Computed values

Ca<sub>6</sub>RuGa<sub>2</sub> (space group P-62m) / DFT-r2SCAN / number of 4d electrons per ruthenium atom in filled states: 8.5 / occupied Ru 4d band center relative to the Fermi level: -1.02 eV / number of 4s electrons per gallium atom in filled states: 1.7 / occupied Ga 4s band center relative to the Fermi level: -5.70 eV / number of 4p electrons per gallium atom in filled states: 3.2 / occupied Ga 4p band center relative to the Fermi level: -1.04 eV
Au(SeO<sub>3</sub>)Br (space group P-1) / r2SCAN+rVV10 / number of 5d electrons per gold atom in filled states: 8.9 / gold 5d band centre (filled states only, valence band top at zero): -3.74 eV / number of 4p electrons per selenium atom in filled states: 2.1 / selenium 4p band centre (filled states only, valence band top at zero): -5.30 eV / number of 4p electrons per bromine atom in filled states: 5.3 / bromine 4p band centre (filled states only, valence band top at zero): -1.44 eV
NaCuUS<sub>3</sub> (space group Cmcm) / DFT-r2SCAN / number of 3d electrons per copper atom in filled states: 9.6 / copper 3d band centre (filled states only, valence band top at zero): -2.60 eV / number of 6d electrons per uranium atom in filled states: 2.4 / number of 5f electrons per uranium atom in filled states: 2.9 / uranium 5f band centre (filled states only, valence band top at zero): -0.74 eV / number of 3p electrons per sulfur atom in filled states: 4.7
Yb<sub>3</sub>Pd<sub>4</sub>Ge<sub>4</sub> (space group Immm) / DFT-r2SCAN / number of 5d electrons per ytterbium atom in filled states: 2.0 / occupied Yb 5d band center relative to the Fermi level: -3.66 eV / number of 4f electrons per ytterbium atom in filled states: 13.6 / occupied Yb 4f band center relative to the Fermi level: -0.58 eV / number of 4d electrons per palladium atom in filled states: 9.2 / occupied Pd 4d band center relative to the Fermi level: -3.47 eV
Ni5PtZn6 (space group Cmmm) / DFT-r2SCAN / number of 3d electrons per nickel atom in filled states: 9.1 / occupied Ni 3d band center relative to the Fermi level: -1.69 eV / number of 5d electrons per platinum atom in filled states: 9.3 / occupied Pt 5d band center relative to the Fermi level: -3.76 eV / number of 3d electrons per zinc atom in filled states: 10 / occupied Zn 3d band center relative to the Fermi level: -7.44 eV
SrAgIn<sub>11</sub> (space group C2/m) / DFT-r2SCAN / number of 4d electrons per silver atom in filled states: 9.8 / occupied Ag 4d band center relative to the Fermi level: -5.41 eV / number of 5s electrons per indium atom in filled states: 1.3 / occupied In 5s band center relative to the Fermi level: -4.93 eV / number of 5p electrons per indium atom in filled states: 1.9 / occupied In 5p band center relative to the Fermi level: -3.41 eV
Na<sub>4</sub>SnO<sub>3</sub> (space group Cc) / DFT-r2SCAN / number of 5s electrons per tin atom in filled states: 1.2 / tin 5s band centre (filled states only, valence band top at zero): -5.13 eV / number of 5p electrons per tin atom in filled states: 1.6 / tin 5p band centre (filled states only, valence band top at zero): -2.54 eV / number of 2p electrons per oxygen atom in filled states: 5.2 / oxygen 2p band centre (filled states only, valence band top at zero): -2.07 eV
CuNiAsS<sub>2</sub> (space group Cmc2<sub>1</sub>) / DFT-r2SCAN / number of 4p electrons per arsenic atom in filled states: 3.2 / occupied As 4p band center relative to the Fermi level: -4.29 eV / number of 3p electrons per sulfur atom in filled states: 4.7 / occupied S 3p band center relative to the Fermi level: -4.14 eV